Fe6CoGe [P4/mmm]; r²SCAN; redness a* less yellowness b* -2.7